the reaction Rh(CH2CHCHCH2)(Cp)* + O* → Rh(cyclo[CCHCHCHCH])(CH2CHCHCH2)* + OH* on Rh(211) by r2SCAN+rVV10//rev-vdW-DF2 (remark: the same calculation in rev-vdW-DF2 missed its lab check; DFT didn't follow the whole path; the slab's lower magnetic state isn't used) => activation barrier from reactants adsorbed at infinite separation 1.67 eV